Calculated properties

Formula, Case, Theory, Remark, "Normalized first moment of the O K-edge absorption spectrum over 528–548 eV (1 eV broadening, calibrated to the measured ZnO peak, 17-site average for O bound to 3 In) [eV]", "Mean O K-edge absorption centroid energy of the 3 O atoms bonded to 1 In and 1 Ga (window 528–548 eV, broadening 1 eV, energy scale calibrated to the measured peak of ZnO) [eV]", Mean shift of the O K-edge absorption onset relative to the same atom in the defect-free structure (33 sites) [eV], Defect-induced shift of the O K-edge XAS onset for the same atom (lowest of 33 sites) [eV], "ΔE_onset (O K-edge XAS, same atom with defect minus without, max over 33 sites) [eV]", 1σ dispersion of the change in onset position of the oxygen K absorption edge over 33 sites [eV]
a-InGaO (In:Ga = 3:1), hydroxyl's O at interstitial H (charge +1), r²SCAN with half a core hole, such values missed their lab check; a learned potential made the glass; some sites aren't minima in HSE06; some sites include a lasting rearrangement of the glass, 539.79, 539.95, 2.05, 1.15, 2.48, 0.33